Calculated properties

[DFT-r2SCAN] a-InGaZnO4 at a low density of 5.53 g/cm³, In atom (bonded to 5 O; to 6 O without the defect; 2.23 Å from the defect) at an O vacancy (charge +2; the missing O was bonded to 1 In and 3 Zn; nearest metals Zn at 2.1 Å, In at 2.2 Å, Zn at 2.7 Å, Zn at 2.8 Å and Ga at 3.3 Å) (remark: such values missed their lab check, which had only other elements; a learned potential made the glass): quadrupole coupling C_Q of ¹¹⁵In = -228 MHz, field-gradient asymmetry η = 0.14
[optB88-vdW//r2SCAN+rVV10] TiN (100), bare, reaction IiPr → C9H15N2* + H* (by C-H scission, on the surface's metal atoms; IiPr = 1,3-diisopropylimidazol-2-ylidene), 1.16 nm² cell (remark: r2SCAN+rVV10 missed its lab check on barriers): transition-state energy (relative to the separated reactants) = -0.08 eV
[r2SCAN+rVV10] one W atom on free-standing monolayer 1H-WS2 with a vacancy of one W and three of its S neighbours (cut from the upper face), where it lands from above: Bader charge of W = 1.11 e, Hirshfeld moment of W = 0.20 μB, net spin moment = 2 μB, shortest W-S distance = 2.36 Å, shortest W-W distance = 2.75 Å
[r2SCAN on HSE06 geometries] diamond cubic Si (#227), Mn_{Si} center, charge +1, spin 1, about Td symmetry, nucleus: Si with 4 Si at 2.36 Å, 5.95 Å from the atom with the most spin, mean of 12 alike (remark: may be spin-contaminated; the isotropic part lacks core polarization): isotropic ²⁹Si hyperfine coupling a = 3.47 MHz, axial ²⁹Si hyperfine coupling b (A∥ = a + 2b) = 1.34 MHz
[r2SCAN+rVV10//rev-vdW-DF2] the reaction CH2CO* + O* → CHCO* + OH* on Mo(110) (remark: not checked against measurements): reaction energy (each species adsorbed separately) = 0.52 eV
[optB88-vdW//r2SCAN+rVV10] methylated amorphous SiO2 as a model for SiOCH, with 2.8 Si–CH3 nm⁻² and 1.4 OH nm⁻², reaction O-H* + Ru(EtCp)(dmpd) → O-Ru(EtCp)* + Hdmpd (Ru(EtCp)(dmpd) = (2,4-dimethylpentadienyl)(ethylcyclopentadienyl)ruthenium) at a full inhibitor layer of butylphosphonic acid (bound by BuPO3H2 + OH* → PC4H10O3* + H2O; 0.7 per nm²), 1.45 nm² cell (remark: not checked against measurements; one patch of a glass that a learned potential made; the slab may have a lower form; the top may be a constrained point on the way into the layer): transition-state energy (relative to the separated reactants) = 1.02 eV, shift of the transition-state energy by the inhibitor (inhibited less uninhibited surface, each at its best site) = 0.90 eV
[DD-PBE0 on HSE06 geometries] monoclinic HfO2, Fe_{i} center, charge +3, spin 3/2, about Ci symmetry, nucleus: O with 1 Fe at 1.81 Å and 3 Hf at 2.19 to 2.29 Å, 1.81 Å from the atom with the most spin, mean of 2 alike: isotropic ¹⁷O hyperfine coupling a = -2.69 MHz, axial ¹⁷O hyperfine coupling b (A∥ = a + 2b) = 3.43 MHz, quadrupole coupling eQVzz/h of ¹⁷O = -3.41 MHz, net spin on the atom (in its Voronoi cell) = 0.070 electrons
[optB88-vdW//rev-vdW-DF2] reaction Ru(EtCp)(dmpd)* + H* → Ru(dmpd)* + EtCpH* on Ru(0001), EtCpH: 1-ethylcyclopentadiene, dmpd: 2,4-dimethylpentadienyl (remark: this method puts whole depositions too far uphill; an adsorbed state has a lower form, perhaps behind a barrier): reaction energy (each species adsorbed separately) = -1.64 eV